First-principles data

1. Cl-doped amorphous Ga-Zn-O (one Cl_O, Ga:Zn = 1:1), O site originally coordinated by two Ga at 1.83 and 1.84 Å and one Zn at 1.98 Å: r2SCAN (remark: a learned potential made the glass; not checked against measurements; one site in one model; one of its charges may have a lower form; the ion has left its site, so it's more like an interstitial near a neutral vacancy; includes a lasting rearrangement of the glass) transition level ε(1+/1-) measured down from the CBM -0.29 eV
2. a single Ga adatom on Si(111), with one F on each top Si atom: transition-state theory on r2SCAN+rVV10 (remark: this method missed its lab check on barriers; may depend on the cell and k-mesh; an idealized termination) rate constant k_hop(25 °C) per path, easiest direction 2.3e+10 s⁻¹, rate constant k_hop(100 °C) per path, easiest direction 5.3e+10 s⁻¹
3. elementary step AlCl3* + NiCl2* → AlCl4* + NiCl* on Al-terminated Ni2Al3(10-11): RPBE//rev-vdW-DF2 (remark: this method puts whole depositions too far uphill) reaction energy relative to isolated adsorbed species, without coadsorbate interactions 0.66 eV
4. amorphous indium gallium zinc oxide with an atomic ratio of In:Ga:Zn = 10:1:1, O atom (bonded to 4 In; 3.02 Å from the defect) at interstitial H (charge -1; as H on metal; nearest metals In at 1.7 Å, Zn at 2.2 Å, Ga at 3.0 Å, In at 3.1 Å and In at 3.5 Å): LAK on r2SCAN geometries (remark: such values missed their lab check; a learned potential made the glass; usually not the lowest form at this charge; includes a lasting rearrangement of the glass) C_Q(¹⁷O) -2.96 MHz
5. amorphous In-Ga-Zn oxide (In:Ga:Zn = 1:3:6), Ga atom (bonded to 4 O; to 5 O without the defect; 3.11 Å from the defect) at an O vacancy holding two H (charge +2; as one H on metal and a hydroxyl; the missing O was bonded to 3 In and 1 Zn; nearest metals In at 2.2 Å, In at 2.4 Å, Zn at 2.5 Å, In at 3.1 Å and In at 3.2 Å): LAK on r2SCAN geometries (remark: such values missed their lab check; a learned potential made the glass) C_Q(⁷¹Ga) -19.4 MHz
6. monoclinic ZrO2, space group P21/c, doped with neodymium (6.25% of cation sites) and containing 1.56% compensating oxygen vacancies, epitaxially strained to the (001) plane of the polar phase at 0% biaxial strain, in its own lowest-energy orientation, single Zr30Nd2O63 SQS: HSE06 on r2SCAN+rVV10 geometries (remark: not checked against measurements; 4f levels left out) calculated bandgap energy (counting any defect levels) 5.0 eV
7. gas-phase oxidative addition Rh(EtCp)(CO) + H2O → RhH(EtCp)(OH)(CO): ωB97X-D3(BJ) Hirshfeld charge of the rhodium atom in the product 0.37 e
8. the reaction CCCHC(C)O* → CHCC* + CCO* on Al/Cu-terminated η2-CuAl(001) (axes b < c < a): harmonic transition-state theory on rev-vdW-DF2 (remark: this method missed its lab check on barriers; a much lower path may exist) log₁₀(k_−1/s⁻¹), reverse step, per site with θ = 1 for each reacting adsorbate, T = 300 °C 7.3